formula; space group; case; functional; result
HfTaIn4; P4/mmm; +2% biaxial strain in the (001) plane, other dimensions held; MS2; density of electronic states g(E) within roughly 0.2 eV on either side of the Fermi level 0.516 states/eV per atom
Zr3S3SeTe2; P31m; -; vdW-DF3-opt1; density of electronic states g(E) within roughly 0.2 eV on either side of the Fermi level 0.148 states/eV per atom
D0a NbNi3; -; -; MS-PBEl; density of electronic states g(E) within roughly 0.2 eV on either side of the Fermi level 0.639 states/eV per atom
CaAgCuSi2; I-4m2; at 3 GPa; r²SCAN+SOC; density of electronic states g(E) within roughly 0.2 eV on either side of the Fermi level 0.262 states/eV per atom
Hf2GaN; R3m, no. 160; at 7.5 GPa; hybrid DFT (HSE06); "density of electronic states g(E) within roughly 0.2 eV on either side of the Fermi level 0.285 states/eV per atom; average Fermi velocity 6.069 10⁵ m/s"
Ti3MoAl2; P-3m1, no. 164; -; vdW-DF-cx; density of electronic states g(E) within roughly 0.2 eV on either side of the Fermi level 0.456 states/eV per atom
Sc4Au3In; R-3m, no. 166; -; DFT-LDA; density of electronic states g(E) within roughly 0.2 eV on either side of the Fermi level 0.849 states/eV per atom
Sc3CuGa5; P-62m, no. 189; -; r²SCAN+D3(BJ); density of electronic states g(E) within roughly 0.2 eV on either side of the Fermi level 0.409 states/eV per atom
MoGe; P4/nmm; -; DFT (PBEsol); "density of electronic states g(E) within roughly 0.2 eV on either side of the Fermi level 0.292 states/eV per atom; average Fermi velocity 4.690 10⁵ m/s; isotropic shear modulus μ (Hill approximation) 130.0 GPa; modulus of elasticity (Hill average) 321.1 GPa; elastic tensor component C11 322.1 GPa; elastic tensor component C12 154.7 GPa"
Hf2As2Se; P-3m1, no. 164; -; DFT (r2SCAN); density of electronic states g(E) within roughly 0.2 eV on either side of the Fermi level 0.018 states/eV per atom
PtCu3; R-3m; on the lattice of PtNi3; DFT-LDA; "density of electronic states g(E) within roughly 0.2 eV on either side of the Fermi level 0.323 states/eV per atom; average Fermi velocity 8.848 10⁵ m/s"
MgLaNiSi2; I-4m2, no. 119; -; hybrid DFT (HSE06); density of electronic states g(E) within roughly 0.2 eV on either side of the Fermi level 0.219 states/eV per atom